| Compound | Space group | Method | Remark | Result | observed |
|---|---|---|---|---|---|
| AlGaMn4C2 | P-6m2 | SevenNet-0 (machine-learned potential) | - | volume 11.2 Å³/atom | - |
| wurtzite silver monobromide | P63mc | PBEsol | doubtful | ε∞ (isotropic average) 4.876; zero-frequency electronic refractive index (directional average) 2.208 | AgBr (Fm-3m): electronic permittivity 4.6 (table mostly at 300 K); AgBr (cubic, Fm-3m): refractive index 2.252 (293 K) |